Si2CO6 (No. 5), under uniaxial strain of +1.2% in the [010] direction by MACE-MPA-0 (machine-learned potential) => volume 10.8 Å³/atom